Simulation summary

Calculations on an In-site vacancy in Ba3In2P4 (space group C2/c, monoclinic) (in the growth regime where the defect forms most readily) with r2SCAN+rVV10 with HSE06 band edges (remark: further charges may be stable) yield a formation energy (charge +3, Fermi level at VBM) of 0.85 eV, a formation energy (charge +2, Fermi level at VBM) of 1.11 eV, a formation energy (charge +1, Fermi level at VBM) of 1.34 eV, a formation energy (charge 0, Fermi level at VBM) of 2.11 eV, a formation energy (charge -1, Fermi level at VBM) of 2.84 eV and a formation energy (charge -3, Fermi level at VBM) of 4.89 eV.